BaMg2CoGa (P4/mmm, no. 123) by r2SCAN with spin–orbit coupling => Co orbital moment for magnetization along the a axis 0.070 μB
a-Ba2Sc2O5 on a GaN substrate by r2SCAN with hybrid band edges (remark: a learned potential made the glass; this method failed a lab check: barrier for electrons) => CBO (Ba2Sc2O5 relative to GaN) 1.637 eV
GdPtGe (Pnma, no. 62) by DFT (r2SCAN) => zz component of the Pt electric-field-gradient tensor in its principal axis system 15.2 ×10²¹ V/m², (Vxx − Vyy)/Vzz at the Pt site 0.35
Sr3WN4 (Pmn21, no. 31), Nb substituting for W, in the growth that favours it most by r2SCAN with HSE06 band edges => ΔEf(q = 0) with the Fermi energy at the VBM 1.53 eV
Ca3(BO3)P (P63/mmc), electrons by HSE06 with spin–orbit coupling => Seebeck coefficient at 600 K and a carrier concentration of 1e+18 cm⁻³ -524 μV/K, Seebeck coefficient at 600 K and a carrier concentration of 1e+19 cm⁻³ -336 μV/K, Seebeck coefficient at 600 K and a carrier concentration of 1e+20 cm⁻³ -203 μV/K, Seebeck coefficient at 600 K and a carrier concentration of 1e+21 cm⁻³ -111 μV/K
Ti2CrIr2AuAl2 (P-4m2, no. 115) by r2SCAN with spin–orbit coupling => magnetic anisotropy energy density 0.25 MJ/m³, MCA energy 0.18 meV per magnetic atom
F-terminated diamond(001) covered by Yb3Si5 by DFT (r2SCAN) => specific interfacial energy -3.23 J/m^2
Y5Ir2O12 (C2/m, no. 12), (001) slab, Y-terminated, with 2 O beneath, from the bulk band edges by hybrid DFT (HSE06) => CBM depth below vacuum 1.4 eV
Sr4Cu2O7 (P21/c, no. 14), electron carriers by r2SCAN with spin–orbit coupling (remark: The undoped crystal's own electrons and holes change the coefficient by 10 μV/K or more up to 10¹⁹ per cm³ at 900 K, and the second set's often at heavier doping and lower temperature too. Those values hang on the gap, and on giving electrons and holes the same relaxation time. r2SCAN usually makes a gap too narrow) => peak relaxation-time-normalized power factor at 300 K 9.8 ×10¹⁰ W/(m K² s), peak relaxation-time-normalized power factor at 600 K 10 ×10¹⁰ W/(m K² s), peak relaxation-time-normalized power factor at 900 K 8.5 ×10¹⁰ W/(m K² s)
HfSi on InGaAs2(001) by DFT (r2SCAN) => specific interfacial energy 0.66 J/m^2
Cs2S (Pnma), electrons by HSE06 with spin–orbit coupling => peak τ-scaled power factor σS²/τ at 300 K under the constraint abs(S) ≥ 100 μV K⁻¹ 2.3 ×10¹⁰ W/(m K² s), peak τ-scaled power factor σS²/τ at 600 K under the constraint abs(S) ≥ 100 μV K⁻¹ 6.9 ×10¹⁰ W/(m K² s), peak τ-scaled power factor σS²/τ at 900 K under the constraint abs(S) ≥ 100 μV K⁻¹ 17 ×10¹⁰ W/(m K² s)
Ti4Mn3Co (Pmmm, no. 47) by DFT (r2SCAN) => magnetic Curie temperature 918 K, mean-field critical temperature 1170 K, Curie–Weiss temperature 1090 K, spin-wave bandwidth 684 meV, spin-wave stiffness coefficient 1720 meV Å², exchange stiffness constant 20 pJ/m